First-principles data

At the DFT (PBEsol) level, a neutral Mg vacancy in Mg3RhSn (Cmcm) (Mg-rich) shows an E_form of 0.86 eV.
At the r2SCAN meta-GGA level, ZnInGaO4 (IGZO) (R3m) shows a shear modulus G of 64 GPa and a modulus of elasticity of 171 GPa.
According to r2SCAN+D4, Zr3Te2 (I4/mmm) has a formation energy from the elements of -0.85 eV per atom.
According to r2SCAN meta-GGA, scheelite-type barium tungsten oxide has a self-trapped electron level depth of 2.50 eV, an electron self-trapping energy of 1.01 eV and a self-trapping energy of a metal- or metalloid-centered electron polaron of 1.01 eV.
At the r2SCAN+U level, zircon-type gadolinium orthovanadate (100) shows an ionisation energy of 7.51 eV.
At the r2SCAN meta-GGA level, Sc6Rh2Al (Immm) shows a ρ of 4.48 g/cm3, a formation energy with respect to competing phases of 18 meV atom⁻¹, an atomization energy per atom of 4.90 eV per atom and a density of states at the Fermi level of 0.95 per eV per atom.
At the r2SCAN meta-GGA level, YPdAg (001) (Cmcm) shows a surface energy per unit area of 1.19 J m-2.
According to r2SCAN meta-GGA, Tm2TiO5 (Pnma) has a ρ of 7.55 g/cm3 and a formation energy with respect to competing phases of -11 meV atom⁻¹.
At the r2SCAN meta-GGA level, CaZr63 (Im-3m) shows an average volume per atom of 23.4 Å³ per atom.
At the r2SCAN with the RPA's correction level, the neutral Rh vacancy in Ti2WRh9 (R3m) shows a formation energy of a neutral Rh vacancy including the random phase approximation correction of 2.85 eV.
According to r2SCANh, Ba8Pt8Te8SO47 (P1) has an average volume per atom of 15.5 Å³ per atom.
At the the study of adsorption in HSE06+D4 (starting from r2SCAN's structures) level, the (001) surface of HfCuGe (Pnma) shows a ΔE_ads of O (HSE06-D4) of -2.49 eV.
According to r2SCAN+rVV10, Zn2TeS (P-4m2) has a shear modulus G of 29 GPa and a modulus of elasticity of 75 GPa.
At the HSE06 hybrid DFT level, PbSnO2 (Pmmn) shows a theoretical smallest valence-to-conduction band separation at the same k-point of 0.89 eV.
According to G0W0 from r2SCAN, LiAlMo2O8 (lithium aluminum molybdate) (P-1) has a theoretical Eg,dir − Eg (G0W0, no excitonic effects) of 0.03 eV.
At the r2SCAN+U+rVV10 level, cryolite-type Na3CuF6 (11-1) shows a surface energy per unit area of 0.75 J m-2.